Computed values

The band of the skeletal bend at CH bonded to two C and Co (mixed with the antisymmetric Co-C stretch of CH bonded to two C and Co; 2 modes per cell) at the reacting site after the step CoCp(CO)2 → Co(C5H5)(CO)* + CO* on uncovered (0001) face of ruthenium (cell area 1.0 nm²) was studied in r²SCAN+rVV10 (remark: not checked against measurements; the product may have lower forms), where its infrared intensity per cell for polarization perpendicular to the surface equals 0.6 km/mol.
Within rev-vdW-DF2, the band of the bend of SiH bonded to three Si (6 modes per cell) at the reacting site before the step Si-H* + Hf(NEt2)4 → Si-Hf(NEt2)3* + HNEt2 on Si(100)-(2×1):H with one H bonded to each Si of every dimer (cell area 1.2 nm²) (remark: not checked against measurements) is found to have an infrared intensity per cell for polarization perpendicular to the surface of 0.6 km/mol.
Within PBEsol, the band of the torsion of OH bonded to Si (one mode per cell) at the reacting site before the step O-HfBr3* + NH3 → O-HfBr2(NH2)* + HBr (earlier: HfBr4 binds at O-H and loses Br as HBr) on α-cristobalite SiO2(101) surface with 4.9 single silanol groups per nm² (cell area 1.6 nm²) (remark: not checked against measurements; rough, from few k-points) is found to have an absolute IR intensity A per cell (E ∥ surface, both directions summed) of 97 km/mol.
Within HSE06-D3(BJ), the band of the bend of CH bonded to two C and Ru (mixed with the C-C stretch of CH bonded to two C and Ru; the highest in wavenumber of 4 such; 2 modes per cell) at the reacting site after the step N-H* + RuCp2 → N-Ru(C5H5)* + CpH on β-Si3N4(0001) with 6.0 NH2 and 6.0 NH per nm² (1.5 nm² cell) (remark: not checked against measurements; the product may have lower forms) is found to have an infrared intensity per cell for polarization perpendicular to the surface of 0.8 km/mol.
Within rev-vdW-DF2, the band of the antisymmetric Zn-O stretch of O bonded to two Zn and Zr (one mode per cell) at the reacting site before the step O-ZrCl3* + H2O → O-ZrCl2(OH)* + HCl (earlier: ZrCl4 binds at O-H and loses Cl as HCl) on amorphous InGaZnO4 with a surface OH density of 6.9 nm⁻² (cell area 1.2 nm²) (remark: not checked against measurements; one small patch, and a learned potential made the glass; other bonds also changed, which the equation doesn't show; less sure, as it couples to atoms that were held) is found to have an infrared intensity per cell for polarization perpendicular to the surface of 0.4 km/mol.
Within r²SCAN+rVV10, the band of the in-plane vibration of H bonded to three Mo (the higher in wavenumber of 2 such; one mode per cell) at the reacting site after the step AlHMe2 → AlMe2* + H* on bare Mo(110) (1.1 nm² cell) (remark: not checked against measurements; the product may have lower forms) is found to have an infrared intensity per cell for polarization perpendicular to the surface of 0.1 km/mol.
Within PBEsol, the band of the symmetric Mo-O stretch of O bonded to two Hf and Mo (one mode per cell) at the reacting site after the step O-H* + O-MoO2Cl* → (O)2MoO2* + HCl (earlier: MoO2Cl2 binds at O-H and loses Cl as HCl) on hydroxylated monoclinic HfO2(001), with 7.6 bridging OH per nm² (1.1 nm² cell) (remark: not checked against measurements; the product may have lower forms) is found to have an infrared intensity per cell for polarization perpendicular to the surface of 28 km/mol.
The band of the symmetric C-H stretch of CH3 bonded to Ir (one mode per cell) at the reacting site after the step GaMe3 → GaMe2* + Me* on uncovered (111) face of iridium (cell area 1.0 nm²) was studied in rev-vdW-DF2 (remark: not checked against measurements; the product may have lower forms), where its infrared intensity per cell for polarization perpendicular to the surface equals 2.6 km/mol.